Relaxed structures from a DFT study of the reaction N-H* + MnCp2 → N-Mn(C5H5)* + CpH (first ligand exchange) on β-Si3N4(0001) with 6.0 NH2 and 6.0 NH per nm²

They can include metastable forms and reference structures, such as a clean host or a free molecule. Learned potentials proposed many of the starting structures, and made any amorphous part.

A slab (C10H55MnN69Si45, net moment 1 μB), relaxed in r2SCAN+rVV10 with the first 60 atoms held:
180
Lattice="13.1581 0 0 -6.5791 11.3953 0 0 0 27.5" pbc="T T F"
H 10.907 0.976 6
H 6.859 1.361 6
H 1.971 1.461 6
H 4.328 4.775 6
H 0.28 5.159 6
H 8.55 5.26 6
H -2.251 8.573 6
H 6.859 8.958 6
H 1.971 9.058 6
H 4.546 1.866 6.36
H -0.657 2.727 6.36
H 9.269 3.005 6.359
H -2.033 5.664 6.36
H 5.922 6.525 6.36
H 2.689 6.803 6.359
H 4.546 9.463 6.36
H -0.657 10.323 6.36
H -3.89 10.602 6.359
N 8.772 0 7.197
Si 10.487 0.212 7.197
Si 7.731 1.379 7.197
Si 1.52 2.207 7.197
N -0.203 2.392 7.197
N 4.609 2.426 7.197
N 8.752 2.779 7.197
N 2.193 3.798 7.197
Si 3.908 4.011 7.197
Si 1.152 5.177 7.197
Si 8.099 6.006 7.197
N -1.97 6.225 7.197
N 6.376 6.191 7.197
N 2.173 6.577 7.197
N -4.386 7.597 7.197
Si -2.672 7.809 7.197
Si 7.731 8.975 7.197
Si 1.52 9.804 7.197
N -0.203 9.989 7.197
N 4.609 10.023 7.197
N -4.406 10.375 7.197
N 4.386 0 8.649
N 10.985 1.02 8.649
N 1.97 1.372 8.649
N 6.783 1.406 8.649
Si 5.059 1.591 8.649
Si -1.152 2.42 8.649
Si 9.251 3.586 8.649
N -2.193 3.799 8.649
N 4.406 4.818 8.649
N 0.203 5.205 8.649
N 8.549 5.171 8.649
Si -1.52 5.389 8.649
Si 5.427 6.218 8.649
Si 2.672 7.384 8.649
N 4.386 7.597 8.649
N -2.173 8.617 8.649
N 1.97 8.969 8.649
N 6.782 9.003 8.649
Si 5.059 9.188 8.649
Si -1.152 10.017 8.649
Si -3.908 11.183 8.649
N 8.772 0 10.136
Si 10.493 0.2 10.103
Si 7.738 1.391 10.104
Si 1.506 2.208 10.102
N -0.219 2.391 10.094
N 4.619 2.413 10.094
N 8.761 2.792 10.095
N 2.193 3.798 10.132
Si 3.914 3.998 10.102
Si 1.159 5.189 10.101
Si 8.085 6.005 10.103
N -1.962 6.212 10.094
N 6.361 6.19 10.094
N 2.18 6.591 10.093
N -4.386 7.596 10.132
Si -2.665 7.798 10.102
Si 7.738 8.987 10.101
Si 1.505 9.804 10.103
N -0.219 9.99 10.094
N 4.617 10.01 10.094
N -4.398 10.389 10.094
N 4.386 0.001 11.647
N 10.993 1.001 11.56
N 1.949 1.375 11.556
N 6.797 1.422 11.56
Si 5.076 1.587 11.556
Si -1.163 2.41 11.554
Si 9.247 3.6 11.558
N -2.193 3.799 11.647
N 4.412 4.8 11.556
N 0.215 5.219 11.555
N 8.53 5.172 11.558
Si -1.505 5.386 11.555
Si 5.416 6.206 11.555
Si 2.666 7.401 11.554
N 4.386 7.595 11.646
N -2.167 8.599 11.557
N 1.948 8.972 11.557
N 6.795 9.018 11.555
Si 5.075 9.181 11.553
Si -1.163 10.006 11.556
Si -3.911 11.199 11.555
N -0.156 2.433 12.934
N 4.549 2.452 12.933
N 8.765 2.716 12.939
N -2.018 6.25 12.938
N 6.422 6.22 12.937
N 2.18 6.513 12.931
N -0.159 10.024 12.938
N 4.551 10.039 12.933
N -4.402 10.32 12.936
Si 10.48 0.223 13.023
Si 7.723 1.362 13.028
Si 1.537 2.21 13.018
Si 3.895 4.028 13.019
Si 1.143 5.159 13.017
Si 8.116 6.006 13.021
Si -2.681 7.823 13.02
Si 7.726 8.959 13.017
Si 1.534 9.802 13.025
N 2.192 3.798 13.186
N -4.386 7.596 13.185
N 2.194 11.392 13.206
H 4.126 1.818 13.61
H 9.512 2.683 13.631
H -0.489 3.122 13.609
H -2.435 5.617 13.62
H 2.939 6.464 13.609
H 6.08 6.896 13.619
H 4.112 9.402 13.597
H -3.646 10.275 13.618
H -0.497 10.703 13.619
N 10.971 1.104 14.429
N 6.695 1.319 14.413
H 11.954 1.347 14.449
N 2.092 1.374 14.425
N 4.337 4.931 14.426
N 0.144 5.096 14.426
N 8.674 5.173 14.429
N -2.239 8.725 14.427
N 2.086 8.935 14.406
N 6.719 8.901 14.42
H 6.005 2.054 14.48
H 1.786 7.976 14.504
H 6.065 9.661 14.549
H 1.787 0.42 14.555
H 8.359 4.223 14.565
H 5.317 5.134 14.56
H -0.525 5.84 14.562
H -1.26 8.934 14.557
H 10.706 0.657 15.297
H 7.145 1.16 15.303
H 2.036 1.905 15.282
H 3.91 4.606 15.283
H 0.633 4.871 15.28
H 8.609 5.707 15.284
H -2.668 8.403 15.284
H 7.192 8.664 15.281
H 2.112 9.415 15.295
H 8.795 0.112 15.819
H 4.4 8.462 15.78
C 8.742 0.011 16.895
C 4.36 8.496 16.858
H 0.492 9.954 17.163
H 2.6 7.212 17.297
H 6.024 9.876 17.38
H 10.397 1.325 17.589
C 1.266 10.565 17.606
C 3.4 7.84 17.663
C 5.214 9.239 17.705
C 9.591 0.647 17.83
Mn 3.214 9.911 18.044
C 3.661 8.166 19.029
C 1.566 10.68 18.999
C 9.235 0.203 19.132
C 4.793 9.043 19.053
H 1.041 10.193 19.807
H 3.123 7.794 19.888
H 5.26 9.459 19.933
H 9.695 0.518 20.056

A slab (C10H55MnN69Si45, net moment 1 μB), relaxed in r2SCAN+rVV10 with the first 60 atoms held:
180
Lattice="13.1581 0 0 -6.5791 11.3953 0 0 0 27.5" pbc="T T F"
H 10.907 0.976 6
H 6.859 1.361 6
H 1.971 1.461 6
H 4.328 4.775 6
H 0.28 5.159 6
H 8.55 5.26 6
H -2.251 8.573 6
H 6.859 8.958 6
H 1.971 9.058 6
H 4.546 1.866 6.36
H -0.657 2.727 6.36
H 9.269 3.005 6.359
H -2.033 5.664 6.36
H 5.922 6.525 6.36
H 2.689 6.803 6.359
H 4.546 9.463 6.36
H -0.657 10.323 6.36
H -3.89 10.602 6.359
N 8.772 0 7.197
Si 10.487 0.212 7.197
Si 7.731 1.379 7.197
Si 1.52 2.207 7.197
N -0.203 2.392 7.197
N 4.609 2.426 7.197
N 8.752 2.779 7.197
N 2.193 3.798 7.197
Si 3.908 4.011 7.197
Si 1.152 5.177 7.197
Si 8.099 6.006 7.197
N -1.97 6.225 7.197
N 6.376 6.191 7.197
N 2.173 6.577 7.197
N -4.386 7.597 7.197
Si -2.672 7.809 7.197
Si 7.731 8.975 7.197
Si 1.52 9.804 7.197
N -0.203 9.989 7.197
N 4.609 10.023 7.197
N -4.406 10.375 7.197
N 4.386 0 8.649
N 10.985 1.02 8.649
N 1.97 1.372 8.649
N 6.783 1.406 8.649
Si 5.059 1.591 8.649
Si -1.152 2.42 8.649
Si 9.251 3.586 8.649
N -2.193 3.799 8.649
N 4.406 4.818 8.649
N 0.203 5.205 8.649
N 8.549 5.171 8.649
Si -1.52 5.389 8.649
Si 5.427 6.218 8.649
Si 2.672 7.384 8.649
N 4.386 7.597 8.649
N -2.173 8.617 8.649
N 1.97 8.969 8.649
N 6.782 9.003 8.649
Si 5.059 9.188 8.649
Si -1.152 10.017 8.649
Si -3.908 11.183 8.649
N 8.772 0 10.131
Si 10.493 0.2 10.102
Si 7.738 1.39 10.102
Si 1.506 2.207 10.102
N -0.219 2.392 10.095
N 4.617 2.413 10.095
N 8.759 2.792 10.094
N 2.193 3.798 10.131
Si 3.914 3.999 10.101
Si 1.159 5.189 10.102
Si 8.085 6.007 10.102
N -1.962 6.211 10.095
N 6.36 6.191 10.095
N 2.181 6.59 10.094
N -4.386 7.597 10.13
Si -2.665 7.798 10.103
Si 7.738 8.987 10.102
Si 1.505 9.805 10.1
N -0.219 9.989 10.094
N 4.618 10.01 10.095
N -4.398 10.389 10.095
N 4.386 0 11.649
N 10.989 1.004 11.555
N 1.954 1.376 11.556
N 6.795 1.421 11.556
Si 5.075 1.586 11.556
Si -1.163 2.408 11.556
Si 9.246 3.602 11.555
N -2.193 3.798 11.649
N 4.412 4.801 11.556
N 0.214 5.217 11.555
N 8.532 5.175 11.556
Si -1.506 5.385 11.556
Si 5.417 6.207 11.557
Si 2.667 7.4 11.555
N -2.166 8.598 11.558
N 1.951 8.973 11.552
N 6.796 9.016 11.557
Si 5.077 9.186 11.558
Si -1.163 10.005 11.557
Si -3.912 11.197 11.557
N 4.386 7.598 11.654
N -0.157 2.415 12.938
N 4.565 2.451 12.94
N 8.751 2.728 12.938
N -2.018 6.248 12.939
N 6.422 6.215 12.94
N 2.177 6.514 12.934
N -0.155 10.02 12.937
N 4.565 10.054 12.938
N -4.404 10.322 12.939
Si 10.477 0.231 13.019
Si 7.723 1.365 13.019
Si 1.537 2.205 13.02
Si 3.897 4.022 13.017
Si 1.142 5.155 13.017
Si 8.118 6.007 13.02
Si -2.68 7.824 13.022
Si 7.725 8.959 13.022
Si 1.54 9.811 13.014
N 8.773 0.005 13.183
N 2.194 3.795 13.184
N -4.384 7.596 13.183
H 4.147 1.818 13.621
H 9.507 2.687 13.62
H -0.5 3.086 13.624
H -2.447 5.616 13.615
H 2.945 6.447 13.602
H 6.09 6.902 13.617
H 4.131 9.422 13.611
H -3.65 10.281 13.624
H -0.495 10.696 13.62
N 10.912 1.132 14.429
N 6.725 1.293 14.43
N 2.098 1.375 14.429
N 4.333 4.929 14.426
N 0.141 5.084 14.424
N 8.68 5.177 14.429
N -2.235 8.723 14.429
N 6.719 8.882 14.421
N 2.118 8.962 14.393
H -0.556 5.804 14.546
H 1.854 7.993 14.491
H 1.785 0.426 14.569
H 11.89 1.326 14.589
H 6.058 2.039 14.568
H 8.364 4.228 14.568
H 5.315 5.123 14.571
H -1.256 8.933 14.56
H 6.042 9.615 14.566
H 10.439 0.854 15.277
H 7.225 1.082 15.282
H 2.041 1.913 15.282
H 3.886 4.614 15.276
H 0.626 4.876 15.285
H 8.623 5.716 15.281
H -2.664 8.408 15.288
H 7.174 8.62 15.284
H 2.1 9.439 15.283
H 4.193 7.418 15.536
H 0.514 7.287 16.181
H 4.145 9.93 16.458
C 4.32 7.715 16.567
C 4.266 9.041 17.061
H 0.64 9.787 17.132
C 0.729 7.563 17.204
H 4.55 5.762 17.605
C 4.496 6.839 17.662
C 0.825 8.886 17.699
Mn 2.709 7.96 17.999
H 1.058 5.591 18.181
C 1.03 6.668 18.256
C 4.42 8.993 18.481
C 4.56 7.617 18.853
C 1.182 8.817 19.08
H 4.458 9.842 19.147
C 1.309 7.432 19.425
H 1.296 9.655 19.75
H 4.707 7.237 19.853
H 1.55 7.036 20.4

A slab (C10H55MnN69Si45, net moment 1 μB), relaxed in r2SCAN+rVV10 with the first 60 atoms held:
180
Lattice="13.1581 0 0 -6.5791 11.3953 0 0 0 27.5" pbc="T T F"
H 10.907 0.976 6
H 6.859 1.361 6
H 1.971 1.461 6
H 4.328 4.775 6
H 0.28 5.159 6
H 8.55 5.26 6
H -2.251 8.573 6
H 6.859 8.958 6
H 1.971 9.058 6
H 4.546 1.866 6.36
H -0.657 2.727 6.36
H 9.269 3.005 6.359
H -2.033 5.664 6.36
H 5.922 6.525 6.36
H 2.689 6.803 6.359
H 4.546 9.463 6.36
H -0.657 10.323 6.36
H -3.89 10.602 6.359
N 8.772 0 7.197
Si 10.487 0.212 7.197
Si 7.731 1.379 7.197
Si 1.52 2.207 7.197
N -0.203 2.392 7.197
N 4.609 2.426 7.197
N 8.752 2.779 7.197
N 2.193 3.798 7.197
Si 3.908 4.011 7.197
Si 1.152 5.177 7.197
Si 8.099 6.006 7.197
N -1.97 6.225 7.197
N 6.376 6.191 7.197
N 2.173 6.577 7.197
N -4.386 7.597 7.197
Si -2.672 7.809 7.197
Si 7.731 8.975 7.197
Si 1.52 9.804 7.197
N -0.203 9.989 7.197
N 4.609 10.023 7.197
N -4.406 10.375 7.197
N 4.386 0 8.649
N 10.985 1.02 8.649
N 1.97 1.372 8.649
N 6.783 1.406 8.649
Si 5.059 1.591 8.649
Si -1.152 2.42 8.649
Si 9.251 3.586 8.649
N -2.193 3.799 8.649
N 4.406 4.818 8.649
N 0.203 5.205 8.649
N 8.549 5.171 8.649
Si -1.52 5.389 8.649
Si 5.427 6.218 8.649
Si 2.672 7.384 8.649
N 4.386 7.597 8.649
N -2.173 8.617 8.649
N 1.97 8.969 8.649
N 6.782 9.003 8.649
Si 5.059 9.188 8.649
Si -1.152 10.017 8.649
Si -3.908 11.183 8.649
N 8.772 0 10.13
Si 10.493 0.2 10.102
Si 7.738 1.39 10.102
Si 1.506 2.207 10.102
N -0.219 2.392 10.095
N 4.617 2.413 10.095
N 8.76 2.792 10.094
N 2.193 3.798 10.132
Si 3.914 3.999 10.101
Si 1.159 5.189 10.101
Si 8.085 6.007 10.102
N -1.962 6.211 10.095
N 6.36 6.191 10.095
N 2.181 6.59 10.094
N -4.386 7.597 10.131
Si -2.665 7.798 10.103
Si 7.738 8.987 10.102
Si 1.505 9.804 10.1
N -0.219 9.989 10.094
N 4.618 10.01 10.095
N -4.398 10.389 10.095
N 4.386 0 11.649
N 10.989 1.004 11.555
N 1.954 1.376 11.556
N 6.795 1.421 11.556
Si 5.075 1.586 11.556
Si -1.163 2.408 11.556
Si 9.246 3.602 11.555
N -2.193 3.798 11.649
N 4.411 4.801 11.556
N 0.214 5.217 11.555
N 8.532 5.175 11.556
Si -1.506 5.385 11.556
Si 5.417 6.207 11.557
Si 2.667 7.4 11.555
N -2.166 8.598 11.558
N 1.951 8.972 11.553
N 6.796 9.016 11.557
Si 5.077 9.185 11.558
Si -1.163 10.005 11.557
Si -3.912 11.197 11.557
N 4.386 7.598 11.654
N -0.157 2.415 12.938
N 4.565 2.451 12.94
N 8.751 2.729 12.938
N -2.018 6.248 12.939
N 6.422 6.215 12.94
N 2.177 6.514 12.934
N -0.155 10.02 12.937
N 4.565 10.054 12.938
N -4.404 10.321 12.939
Si 10.477 0.23 13.019
Si 7.723 1.365 13.019
Si 1.537 2.205 13.02
Si 3.897 4.022 13.017
Si 1.142 5.155 13.017
Si 8.118 6.007 13.02
Si -2.68 7.824 13.022
Si 7.725 8.959 13.022
Si 1.54 9.811 13.014
N 8.773 0.005 13.183
N 2.194 3.795 13.184
N -4.384 7.596 13.183
H 4.147 1.818 13.621
H 9.508 2.687 13.62
H -0.499 3.086 13.624
H -2.447 5.615 13.615
H 2.945 6.446 13.602
H 6.09 6.901 13.617
H 4.131 9.422 13.611
H -3.65 10.28 13.623
H -0.495 10.696 13.62
N 10.912 1.131 14.429
N 6.725 1.293 14.43
N 2.099 1.375 14.429
N 4.333 4.929 14.426
N 0.141 5.084 14.424
N 8.68 5.177 14.429
N -2.235 8.723 14.429
N 6.719 8.882 14.421
N 2.118 8.963 14.394
H -0.556 5.804 14.546
H 1.855 7.994 14.491
H 1.785 0.425 14.568
H 11.89 1.326 14.588
H 6.058 2.039 14.568
H 8.364 4.228 14.568
H 5.314 5.123 14.572
H -1.256 8.933 14.56
H 6.042 9.616 14.566
H 10.44 0.853 15.277
H 7.226 1.082 15.282
H 2.042 1.913 15.282
H 3.884 4.615 15.275
H 0.626 4.876 15.285
H 8.623 5.716 15.281
H -2.664 8.408 15.288
H 7.174 8.62 15.284
H 2.097 9.44 15.283
H 4.198 7.417 15.532
H 0.514 7.289 16.173
H 4.146 9.919 16.479
C 4.327 7.703 16.565
C 4.272 9.025 17.073
C 0.728 7.549 17.2
H 0.636 9.772 17.161
H 4.552 5.74 17.585
C 4.5 6.817 17.652
C 0.82 8.863 17.716
Mn 2.713 7.932 17.996
H 1.074 5.562 18.141
C 1.04 6.637 18.235
C 4.423 8.963 18.493
C 4.562 7.584 18.852
C 1.184 8.775 19.093
H 4.456 9.806 19.168
C 1.321 7.385 19.416
H 4.706 7.193 19.848
H 1.304 9.605 19.772
H 1.569 6.975 20.384

A slab (C10H55MnN69Si45, net moment 1 μB), relaxed in r2SCAN+rVV10 with the first 60 atoms held:
180
Lattice="13.1581 0 0 -6.5791 11.3953 0 0 0 27.5" pbc="T T F"
H 10.907 0.976 6
H 6.859 1.361 6
H 1.971 1.461 6
H 4.328 4.775 6
H 0.28 5.159 6
H 8.55 5.26 6
H -2.251 8.573 6
H 6.859 8.958 6
H 1.971 9.058 6
H 4.546 1.866 6.36
H -0.657 2.727 6.36
H 9.268 3.005 6.359
H -2.033 5.664 6.36
H 5.922 6.525 6.36
H 2.69 6.803 6.359
H 4.546 9.463 6.36
H -0.657 10.323 6.36
H -3.89 10.602 6.359
N 8.772 0 7.197
Si 10.487 0.212 7.197
Si 7.731 1.378 7.197
Si 1.52 2.207 7.197
N -0.203 2.392 7.197
N 4.609 2.426 7.197
N 8.752 2.779 7.197
N 2.193 3.798 7.197
Si 3.908 4.011 7.197
Si 1.152 5.177 7.197
Si 8.099 6.006 7.197
N -1.97 6.225 7.197
N 6.376 6.19 7.197
N 2.173 6.577 7.197
N -4.386 7.597 7.197
Si -2.672 7.809 7.197
Si 7.731 8.975 7.197
Si 1.52 9.804 7.197
N -0.203 9.989 7.197
N 4.609 10.023 7.197
N -4.406 10.375 7.197
N 4.386 0 8.649
N 10.985 1.02 8.649
N 1.97 1.372 8.649
N 6.782 1.406 8.649
Si 5.059 1.591 8.649
Si -1.152 2.42 8.649
Si 9.251 3.586 8.649
N -2.193 3.798 8.649
N 4.406 4.818 8.649
N 0.203 5.205 8.649
N 8.549 5.171 8.649
Si -1.52 5.39 8.649
Si 5.427 6.218 8.649
Si 2.672 7.384 8.649
N 4.386 7.597 8.649
N -2.173 8.617 8.649
N 1.97 8.969 8.649
N 6.782 9.003 8.649
Si 5.059 9.188 8.649
Si -1.152 10.017 8.649
Si -3.908 11.183 8.649
N 8.772 0 10.133
Si 10.494 0.201 10.104
Si 7.738 1.391 10.102
Si 1.505 2.208 10.103
N -0.219 2.392 10.096
N 4.618 2.413 10.095
N 8.76 2.793 10.095
N 2.193 3.798 10.132
Si 3.914 3.999 10.102
Si 1.159 5.188 10.103
Si 8.085 6.006 10.103
N -1.962 6.211 10.095
N 6.36 6.19 10.095
N 2.181 6.589 10.093
N -4.386 7.597 10.132
Si -2.665 7.797 10.102
Si 7.738 8.987 10.102
Si 1.505 9.805 10.1
N -0.22 9.989 10.094
N 4.618 10.01 10.095
N -4.399 10.389 10.095
N 4.385 0.001 11.646
N 10.991 1.001 11.56
N 1.95 1.376 11.557
N 6.796 1.421 11.558
Si 5.076 1.587 11.556
Si -1.163 2.408 11.558
Si 9.246 3.602 11.558
N -2.193 3.798 11.649
N 4.414 4.799 11.557
N 0.216 5.219 11.558
N 8.529 5.174 11.558
Si -1.504 5.385 11.557
Si 5.417 6.207 11.556
Si 2.668 7.4 11.552
N 4.387 7.597 11.647
N -2.167 8.599 11.557
N 1.948 8.971 11.553
N 6.795 9.017 11.557
Si 5.075 9.184 11.556
Si -1.165 10.007 11.555
Si -3.912 11.199 11.555
N -0.157 2.424 12.939
N 4.562 2.448 12.94
N 8.756 2.724 12.94
N -2.019 6.249 12.938
N 6.421 6.222 12.94
N 2.188 6.51 12.929
N -0.16 10.026 12.935
N 4.558 10.045 12.938
N -4.401 10.321 12.937
Si 10.477 0.226 13.025
Si 7.725 1.363 13.021
Si 1.536 2.207 13.022
Si 3.898 4.021 13.018
Si 1.146 5.157 13.021
Si 8.116 6.007 13.022
Si -2.68 7.823 13.02
Si 7.727 8.96 13.018
Si 1.534 9.808 13.014
N 2.195 3.795 13.184
N -4.385 7.597 13.187
N 2.193 11.394 13.188
H 4.141 1.815 13.619
H 9.513 2.677 13.622
H -0.497 3.097 13.625
H -2.434 5.616 13.621
H 2.957 6.451 13.596
H 6.08 6.897 13.624
H 4.124 9.407 13.605
H -3.645 10.279 13.62
H -0.495 10.708 13.615
N 10.921 1.123 14.434
N 6.724 1.295 14.43
N 2.097 1.376 14.43
N 4.342 4.92 14.431
N 0.151 5.102 14.432
N 8.676 5.175 14.428
N -2.235 8.725 14.427
N 2.088 8.938 14.393
N 6.723 8.908 14.429
H -0.523 5.846 14.546
H 1.794 7.974 14.453
H -1.256 8.943 14.545
H 6.083 9.683 14.537
H 1.781 0.425 14.563
H 11.9 1.337 14.554
H 6.053 2.04 14.556
H 8.372 4.221 14.563
H 5.326 5.116 14.554
H 10.517 0.778 15.294
H 7.228 1.105 15.285
H 2.019 1.912 15.283
H 3.93 4.561 15.283
H 0.656 4.936 15.292
H 8.621 5.709 15.285
H -2.651 8.394 15.287
H 7.235 8.739 15.285
H 2.011 9.4 15.287
H 2.961 6.679 15.988
H 4.377 9.516 15.987
H 0.607 7.871 16.647
H 2.19 10.876 16.861
C 2.562 6.815 16.983
C 4.12 9.722 17.015
C 1.325 7.448 17.334
C 2.954 10.42 17.476
C 3.176 6.376 18.198
Mn 2.95 8.463 18.151
H 5.791 8.776 18.164
C 4.872 9.344 18.166
H 4.13 5.876 18.284
C 1.194 7.389 18.75
C 3.007 10.459 18.9
C 2.328 6.732 19.278
H 0.388 7.815 19.329
C 4.185 9.8 19.318
H 2.261 10.889 19.552
H 2.536 6.575 20.325
H 4.482 9.625 20.341

A slab (C5H49MnN69Si45, net moment 1 μB), relaxed in r2SCAN+rVV10 with the first 60 atoms held:
169
Lattice="13.1581 0 0 -6.5791 11.3953 0 0 0 27.5" pbc="T T F"
H 10.907 0.976 6
H 6.859 1.361 6
H 1.971 1.461 6
H 4.328 4.775 6
H 0.28 5.159 6
H 8.55 5.26 6
H -2.251 8.573 6
H 6.859 8.958 6
H 1.971 9.058 6
H 4.546 1.866 6.36
H -0.657 2.727 6.36
H 9.269 3.005 6.359
H -2.033 5.664 6.36
H 5.922 6.525 6.36
H 2.689 6.803 6.359
H 4.546 9.463 6.36
H -0.657 10.323 6.36
H -3.89 10.602 6.359
N 8.772 0 7.197
Si 10.487 0.212 7.197
Si 7.731 1.379 7.197
Si 1.52 2.207 7.197
N -0.203 2.392 7.197
N 4.609 2.426 7.197
N 8.752 2.779 7.197
N 2.193 3.798 7.197
Si 3.908 4.011 7.197
Si 1.152 5.177 7.197
Si 8.099 6.006 7.197
N -1.97 6.225 7.197
N 6.376 6.191 7.197
N 2.173 6.577 7.197
N -4.386 7.597 7.197
Si -2.672 7.809 7.197
Si 7.731 8.975 7.197
Si 1.52 9.804 7.197
N -0.203 9.989 7.197
N 4.609 10.023 7.197
N -4.406 10.375 7.197
N 4.386 0 8.649
N 10.985 1.02 8.649
N 1.97 1.372 8.649
N 6.783 1.406 8.649
Si 5.059 1.591 8.649
Si -1.152 2.42 8.649
Si 9.251 3.586 8.649
N -2.193 3.799 8.649
N 4.406 4.818 8.649
N 0.203 5.205 8.649
N 8.549 5.171 8.649
Si -1.52 5.389 8.649
Si 5.427 6.218 8.649
Si 2.672 7.384 8.649
N 4.386 7.597 8.649
N -2.173 8.617 8.649
N 1.97 8.969 8.649
N 6.782 9.003 8.649
Si 5.059 9.188 8.649
Si -1.152 10.017 8.649
Si -3.908 11.183 8.649
N 8.766 0.003 10.126
Si 10.487 0.207 10.105
Si 7.738 1.397 10.098
Si 1.504 2.206 10.104
N -0.221 2.391 10.099
N 4.606 2.409 10.091
N 8.76 2.797 10.097
N 2.188 3.798 10.129
Si 3.907 3.996 10.098
Si 1.155 5.187 10.104
Si 8.088 6.007 10.102
N -1.961 6.212 10.095
N 6.362 6.185 10.094
N 2.176 6.59 10.094
N -4.381 7.597 10.129
Si -2.66 7.798 10.105
Si 7.744 8.985 10.099
Si 1.507 9.808 10.094
N -0.219 9.983 10.104
N 4.611 10.012 10.088
N -4.394 10.389 10.097
N 6.786 1.437 11.541
N 1.972 8.978 11.543
N 6.796 8.996 11.549
Si 5.076 9.168 11.529
N 10.963 1.019 11.553
N 1.955 1.378 11.559
Si 5.067 1.587 11.553
Si -1.17 2.402 11.561
Si 9.251 3.606 11.561
N 4.4 4.798 11.552
N 0.212 5.222 11.558
N 8.532 5.178 11.558
Si -1.506 5.388 11.56
Si 5.415 6.194 11.551
Si 2.666 7.393 11.554
N 4.386 7.582 11.642
N -2.166 8.597 11.567
Si -1.148 9.992 11.58
Si -3.907 11.2 11.56
N -2.19 3.802 11.653
N -2.181 11.386 11.668
N 4.536 2.455 12.925
N 6.417 6.206 12.938
N -2.024 6.253 12.941
N 2.16 6.537 12.947
N 4.558 10.052 12.875
N -4.416 10.327 12.938
Si 10.501 0.235 13.043
Si 7.702 1.401 13.007
Si 1.52 2.204 13.027
N -0.179 2.371 12.953
N 8.746 2.751 12.95
Si 3.874 4.025 13.011
Si 1.126 5.169 13.029
Si 8.113 6.002 13.024
Si -2.693 7.822 13.028
Si 7.72 8.963 13.013
Si 1.578 9.839 12.984
N -0.129 9.974 12.981
N 8.754 0.043 13.145
N 2.17 3.802 13.18
N 8.758 7.596 13.187
H 4.128 1.821 13.61
H 9.485 2.681 13.649
H -2.422 5.616 13.629
H 2.915 6.458 13.627
H 6.044 6.845 13.635
H -3.667 10.283 13.629
H -0.443 10.704 13.627
H -0.556 2.966 13.687
H 4.696 9.555 13.742
H 3.017 8.533 14.338
N 6.662 1.308 14.373
N 2.106 1.387 14.435
N 4.32 4.928 14.422
N 0.13 5.097 14.436
N 8.67 5.186 14.439
N -2.27 8.732 14.433
N 6.726 8.947 14.444
H 6 2.058 14.504
N 2.248 9.177 14.492
H 1.786 0.442 14.586
N 10.727 0.783 14.612
H 8.372 4.234 14.592
H 5.308 5.083 14.567
H -0.521 5.852 14.593
H -1.3 8.972 14.573
H 6.324 9.832 14.731
H 11.623 1.04 15.001
H 1.561 8.642 15.013
H 7.148 1.067 15.227
H 7.197 8.531 15.237
H 2.046 1.932 15.284
H 3.879 4.596 15.269
H 0.619 4.847 15.284
H 8.647 5.729 15.289
H -2.714 8.437 15.291
Mn 2.805 11.102 15.567
H 8.428 1.957 16.98
H 0.163 11.212 16.974
C 8.705 0.919 17.101
C 1.236 11.191 17.102
C 10.026 0.426 17.369
H 10.922 1.024 17.445
H 1.637 9.027 17.364
C 2.01 10.041 17.362
C 3.369 10.407 17.519
H 4.189 9.736 17.725
